Simulation summary

r2SCAN+rVV10 gives C6H6NO8PrS (P-1) (remark: 4f levels left out) a theoretical direct band gap deformation potential ∂Eg,dir/∂ln V of -0.61 eV and a bulk modulus under hydrostatic loading of 38.9 GPa. HSE06 hybrid DFT gives MgO3V (Cmcm) a theoretical smallest direct band-gap energy Eg,dir of 4.25 eV. r2SCAN+rVV10 predicts that C10H10ClNO3 (P-1) has an electron effective mass of 6.80 m_e. r2SCAN meta-GGA gives Cl8NaNb3 (R-3m) a mean Bader atomic volume of sodium of 9.5 Å^3, a mean Bader atomic volume of niobium of 13.9 Å^3 and a mean Bader atomic volume of chlorine of 27.4 Å^3.